Calculated properties

[DFT-r2SCAN] Bi₂SbTe₃ [P-3m1], (0001) in-plane biaxial strain of -2.4%, no out-of-plane cell relaxation: density of states within about 0.2 eV of the Fermi level = 0.588 states/eV per atom, energy relative to the unstrained cell = 16.23 meV/atom, mean in-plane stress, positive in tension = -3.416 GPa
[WC] Cd₂NF [R-3m], uniaxially strained by +1.5% along [0001]: density of states within about 0.2 eV of the Fermi level = 0.171 states/eV per atom, mean Fermi velocity = 2.326 10⁵ m/s
[AM05] InLiS [P4/mmm]: density of states within about 0.2 eV of the Fermi level = 0.329 states/eV per atom
[DFT-PBE] TaVSe₂ [R-3m], in the TaVS₂ lattice: density of states within about 0.2 eV of the Fermi level = 1.020 states/eV per atom, mean Fermi velocity = 3.590 10⁵ m/s
[DFT-PBEsol] ordered Sn₀.₂₅Si₀.₇₅ [P-4m2], in the GeSi₃ lattice (remark: doubtful): density of states within about 0.2 eV of the Fermi level = 0.034 states/eV per atom
[DFT-PBEsol] SrIrO₃ [Pm-3m], in the SrCoO₃ lattice: density of states within about 0.2 eV of the Fermi level = 0.596 states/eV per atom
[DFT-PBEsol] HfWCSi [R3m]: density of states within about 0.2 eV of the Fermi level = 0.420 states/eV per atom, mean Fermi velocity = 3.866 10⁵ m/s
[DFT (LDA)] MoWCr2N2 [P4mm]: density of states within about 0.2 eV of the Fermi level = 0.547 states/eV per atom
[PW91] TiAl3 [I4/mmm], on the lattice of VAl3: density of states within about 0.2 eV of the Fermi level = 0.439 states/eV per atom, mean Fermi velocity = 4.505 10⁵ m/s
[DFT-PBEsol] PbCuS₂ [P4/mmm]: density of states within about 0.2 eV of the Fermi level = 0.528 states/eV per atom, mean Fermi velocity = 5.299 10⁵ m/s
[rev-vdW-DF2] MnSTe [P-6m2]: density of states within about 0.2 eV of the Fermi level = 0.642 states/eV per atom, spin polarisation near the Fermi level = 58.94 %, largest spin moment on one atom = 1.724 μB
[vdW-DF2] ordered Hf₀.₂₅Zr₀.₅Ti₀.₂₅Si [Pm], (001) in-plane biaxial strain of +3%, no out-of-plane cell relaxation: density of states within about 0.2 eV of the Fermi level = 0.315 states/eV per atom, energy relative to the unstrained cell = 27.71 meV/atom, mean in-plane stress, positive in tension = 7.608 GPa
[DFT-r2SCAN] LaPt₃B [P6/mmm], (0001) in-plane biaxial strain of +1.6%, no out-of-plane cell relaxation: density of states within about 0.2 eV of the Fermi level = 0.410 states/eV per atom, energy relative to the unstrained cell = 10.96 meV/atom, mean in-plane stress, positive in tension = 6.028 GPa
[DFT-PBE] PtSb [P6₃/mmc], in the PtBi lattice: density of states within about 0.2 eV of the Fermi level = 0.512 states/eV per atom, mean Fermi velocity = 7.709 10⁵ m/s, shear modulus (Hill average) = 21.64 GPa, Young's modulus (Hill average) = 59.07 GPa, elastic constant C11 = 103.9 GPa, elastic constant C12 = 52.90 GPa
[DFT (LDA)] CdGeO₂I₂ [Pmm2]: density of states within about 0.2 eV of the Fermi level = 0.236 states/eV per atom
[rSCAN] Y2CuO4 [I4/mmm]: density of states within about 0.2 eV of the Fermi level = 0.095 states/eV per atom
[DFT-PBE] orthorhombic Ni₃Sb: density of states within about 0.2 eV of the Fermi level = 0.720 states/eV per atom
[DFT-PBEsol] Pb₂HfRuO₆ [I4/m]: density of states within about 0.2 eV of the Fermi level = 0.301 states/eV per atom, spin polarisation near the Fermi level = -84.85 %, largest spin moment on one atom = 1.350 μB
[DFT-r2SCAN] NbNiCo₂ [P4/mmm]: density of states within about 0.2 eV of the Fermi level = 0.321 states/eV per atom, mean Fermi velocity = 3.654 10⁵ m/s, spin polarisation near the Fermi level = -78.51 %, largest spin moment on one atom = 0.625 μB
[DFT-r2SCAN] LaRh₂B₂C [I4/mmm]: density of states within about 0.2 eV of the Fermi level = 0.344 states/eV per atom
[DFT-r2SCAN] NbN [Fm-3m], at 3 GPa: density of states within about 0.2 eV of the Fermi level = 0.495 states/eV per atom
[LAK] TaWC₂ [R-3m]: density of states within about 0.2 eV of the Fermi level = 0.342 states/eV per atom, mean Fermi velocity = 8.075 10⁵ m/s
[PW91] In₂Se [I4/mmm]: density of states within about 0.2 eV of the Fermi level = 0.201 states/eV per atom, mean Fermi velocity = 5.650 10⁵ m/s
[DFT (LDA)] CoNiSn [P3m1]: density of states within about 0.2 eV of the Fermi level = 0.922 states/eV per atom, spin polarisation near the Fermi level = -4.19 %, largest spin moment on one atom = 0.060 μB
[DFT-PBE] Ru₂NiAl₃ [Cmmm], (001) plane strained biaxially by +0.75% (remark: doubtful: the average over energy may be far from the value at the Fermi level itself, and can even change the other way): density of states within about 0.2 eV of the Fermi level = 0.266 states/eV per atom
[PBE+D3(BJ)] Cu2Ga2Se3Te [R3m]: density of states within about 0.2 eV of the Fermi level = 0.455 states/eV per atom
[DFT-PBE] ordered Zr₀.₄Ti₀.₆N [R-3m], (0001) plane strained biaxially by -0.5%: density of states within about 0.2 eV of the Fermi level = 0.409 states/eV per atom, energy relative to the unstrained cell = 0.814 meV/atom, mean in-plane stress, positive in tension = -2.248 GPa
[revPBE] Ti2Nb5 [C2/m]: density of states within about 0.2 eV of the Fermi level = 1.552 states/eV per atom
[DFT (LDA)] Ti₂W₃Cu [C2], at p = 6 GPa: density of states within about 0.2 eV of the Fermi level = 1.002 states/eV per atom
[LAK] MnRuAs [P-62m]: density of states within about 0.2 eV of the Fermi level = 0.248 states/eV per atom, spin polarisation near the Fermi level = -30.13 %, largest spin moment on one atom = 4.014 μB
[DFT-r2SCAN] MoReSe₄, two-dimensional structure, uniaxially strained in-plane by +1.6%, normal to a shortest lattice vector: density of states within about 0.2 eV of the Fermi level = 0.470 states/eV per atom
[DFT-PBE] SnSi3C2Ge2 [Cm], -1% biaxial strain in the (001) plane: density of states within about 0.2 eV of the Fermi level = 0.106 states/eV per atom, energy relative to the unstrained cell = 1.996 meV/atom, mean in-plane stress, positive in tension = -1.901 GPa